Calculated properties

| Compound | Space group | System | Functional | Total magnetic moment per atom [Bohr magnetons per atom] |
|---|---|---|---|---|
| BaCaMnO<sub>4</sub> | I4mm, no. 107 | under uniaxial strain of +1.5% in the [001] direction, other dimensions fixed | DFT (PBEsol) | 0.00 |